Simulation summary

formula	case	functional	shortest Sn-Rh distance from the solute [Å]	Bader charge of the Sn solute [e]	Voronoi volume of the Sn solute [Å³]
tin impurity at the CSL Σ5 (310)[001] symmetric tilt boundary in fcc rhodium	energetically preferred site, 0.91 nm² of boundary area per solute atom	r2SCAN	2.70	0.85	16.9